In<sub>3</sub>GaAs<sub>2</sub>Sb<sub>2</sub> (#115); MACE-MPA-0+D3(BJ) (machine-learned potential); lowest zone-center optical phonon frequency (negative if imaginary) 45.20 cm⁻¹
Sc<sub>3</sub>BPb (#221); DFT (PBEsol); lowest zone-center optical phonon frequency (negative if imaginary) 109.9 cm⁻¹
TiAl2 (Cmmm), -3.6% biaxial strain in the (001) plane; PET-OMAD-S (machine-learned potential); lowest zone-center optical phonon frequency (negative if imaginary) 222.2 cm⁻¹
intermetallic NiAgCuAl (#216); SevenNet-0 (machine-learned potential); lowest zone-center optical phonon frequency (negative if imaginary) 133.9 cm⁻¹
MgAl<sub>2</sub>S<sub>4</sub> (magnesium aluminum sulfide) (#227); DFT (PBEsol); lowest zone-center optical phonon frequency (negative if imaginary) 128.7 cm⁻¹
ZnAl2O4 spinel (Fd-3m), +3% biaxial strain in the (001) plane, other dimensions held; DFT (PBE); lowest zone-center optical phonon frequency (negative if imaginary) 170.2 cm⁻¹; mean electronic dielectric constant ε<sub>∞</sub> 3.558; long-wavelength refractive index n<sub>∞</sub> averaged over polarisation directions 1.886; double refraction (n<sub>e</sub> − n<sub>o</sub>) -0.016 [experiment: unstrained ZnAl2O4 (Fd-3m): refractive index 1.78 (single crystal, at 589 nm, 298 K)]
MgGeNBi (#156); DFT (PBE); lowest zone-center optical phonon frequency (negative if imaginary) 88.96 cm⁻¹
Fe7Ru (Im-3m); MACE-MPA-0 (machine-learned potential); lowest zone-center optical phonon frequency (negative if imaginary) 142.2 cm⁻¹
wurtzite CdSe (#186), -1% [0001] uniaxial strain; DFT (PBE); lowest zone-center optical phonon frequency (negative if imaginary) 35.53 cm⁻¹
intermetallic LiCdBi (#216); DFT (r2SCAN); lowest zone-center optical phonon frequency (negative if imaginary) 109.8 cm⁻¹
Al<sub>2</sub>InGaS<sub>6</sub> (aluminum indium gallium sulfide) (#146); SevenNet-0+D3(BJ) (machine-learned potential); lowest zone-center optical phonon frequency (negative if imaginary) 71.73 cm⁻¹
CaCuO2 (P4/mmm); vdW-DF-cx; lowest zone-center optical phonon frequency (negative if imaginary) 115.6 cm⁻¹
ferroelectric LiNbO3 (R3c); DFT (PBE); lowest zone-center optical phonon frequency (negative if imaginary) 143.4 cm⁻¹
Ga<sub>2</sub>NP (#156), +1.2% [0001] uniaxial strain; PET-MAD-S 1.6 (machine-learned potential); lowest zone-center optical phonon frequency (negative if imaginary) 103.7 cm⁻¹
osbornite (TiN), biaxial ε<sub>∥</sub> = +0.75%, (001) plane; AM05; lowest zone-center optical phonon frequency (negative if imaginary) 513.0 cm⁻¹
chalcopyrite AgInSe<sub>2</sub>, biaxial ε<sub>∥</sub> = -1%, (001) plane; DFT (PBEsol); lowest zone-center optical phonon frequency (negative if imaginary) 25.51 cm⁻¹
TiSi (titanium silicide) (#65); DFT (LDA); lowest zone-center optical phonon frequency (negative if imaginary) 131.9 cm⁻¹
α′-Ag<sub>3</sub>In, biaxial ε<sub>∥</sub> = +0.5%, (110) plane; DFT (PBEsol); lowest zone-center optical phonon frequency (negative if imaginary) 95.19 cm⁻¹
Mg<sub>2</sub>ZrTiS<sub>6</sub> (magnesium zirconium titanium sulfide) (#146), -2% [11-20] uniaxial strain; PET-OMAD-S (machine-learned potential); lowest zone-center optical phonon frequency (negative if imaginary) 92.32 cm⁻¹
SbBN<sub>2</sub> (#160); PET-OMat-S (machine-learned potential); lowest zone-center optical phonon frequency (negative if imaginary) 183.2 cm⁻¹
SiGe (P-3m1), on the lattice of SiSn; PET-MAD-S 1.6 (machine-learned potential); lowest zone-center optical phonon frequency (negative if imaginary) 104.7 cm⁻¹
intermetallic AgNiPdSn (#38); PET-OMat-S (machine-learned potential); lowest zone-center optical phonon frequency (negative if imaginary) 20.02 cm⁻¹
SrAl2ZrO6 (R32); SevenNet-0+D3(BJ) (machine-learned potential); lowest zone-center optical phonon frequency (negative if imaginary) -224.0 cm⁻¹
SrNb<sub>2</sub>O<sub>6</sub> (strontium niobium oxide) (#123), biaxial ε<sub>∥</sub> = +1.5%, (001) plane; DFT (PBEsol); lowest zone-center optical phonon frequency (negative if imaginary) -195.7 cm⁻¹; mean electronic dielectric constant ε<sub>∞</sub> 6.185; long-wavelength refractive index n<sub>∞</sub> averaged over polarisation directions 2.487; double refraction (n<sub>e</sub> − n<sub>o</sub>) -0.023